Computed values

Formula & Space group & Case & Theory & Remark & Result \\
\hline
Fr2MgH4 & I4/mmm & neutral Vac_H defect (6-fold site), 35-atom simulation cell & r²SCAN+D3(BJ)-ATM & - & net spin moment of the cell 1 μB; largest spin moment on one atom 0.019 μB \\
Ru2Ni2Cu3 & R3m & (11-20)-oriented surface, 6.4 Å thick layer & AM05 & - & computed band gap 0.00 eV \\
Pb6STe5 & P-3m1 & - & optPBE-vdW & - & hole mass (harmonic mean over directions) 0.136 m_e \\
Y3NiGa3Si2 & P31m & neutral Vac_Y defect, 27-atom simulation cell & DFT-LDA & - & density of states within about 0.4 eV of the Fermi level 0.413 states/eV per atom \\
MnNiSn & F-43m & (110)-oriented surface, 10.2 Å thick layer & r2SCAN meta-GGA & - & mean distance to the nearest neighbour 2.498 Å; distance between the film's outermost nuclei 8.366 Å; shortest distance between two atoms 2.462 Å \\
AlBNP & R3m & neutral B vacancy, 64-atom cell & rVV10 & doubtful: the moment doesn't fit the electron count, so bands are partly filled on this k-mesh & computed widest gap near the Fermi level 0.356 eV; computed gap between filled and empty levels 0.000 eV \\
MgZn7SSe7 & Cm & neutral Mg_Zn defect (site 5 of 5), supercell size: 32 atoms, reference: pure elements & HSE06 hybrid DFT & doubtful: it includes the strain energy of another functional's geometry & defect formation energy -1.00 eV \\
Mo3Al2C & P4_132 & - & WC & - & density of states within about 0.4 eV of the Fermi level 0.684 states/eV per atom \\
InGaAlAs3 & C2 & Sb substituting for As (next to 1 Al, 1 Ga and 2 In), 1 in 18 & r²SCAN+rVV10 & doubtful: it includes the strain energy of another functional's geometry & substitution energy 0.72 eV \\
MnFe2Al & I4/mmm & W_Fe defect, 1 out of 16 & DFT (PBEsol) & doubtful: the moment doesn't fit the electron count, so bands are partly filled on this k-mesh & net spin moment of the cell 0.885 μB; largest spin moment on one atom 2.179 μB \\
La12AgAl3 & P4/mmm & neutral La vacancy (site 4 of 5), 32-atom cell & DFT (PBEsol) & - & density of states within about 0.4 eV of the Fermi level 1.218 states/eV per atom \\
Y3PdAg2 & P4/mmm & Au_Pd defect, 1 out of 4 & MACE-MPA-0 (machine-learned potential) & - & substitution energy 0.04 eV \\
ordered As2Te1.5S1.5 & Cm & - & vdW-DF-C09 & doubtful: it includes the strain energy of another functional's geometry & energy of mixing from As2Te3 and As2S3 in the C2/m structure 16.88 meV/atom \\
Pd3Cu & P6_3/mmc & - & EAM (force field) & - & lowest optical phonon at the zone centre (negative if imaginary) 75.35 cm⁻¹ \\
chromium dibromide & P4_2/mnm & - & GW (G0W0@r²SCAN) & - & computed band gap 2.54 eV \\
Zr4AuGaN2 & P-6m2 & neutral Vac_Ga defect, 32-atom simulation cell & r²SCAN+SOC & - & density of states within about 0.4 eV of the Fermi level 0.513 states/eV per atom \\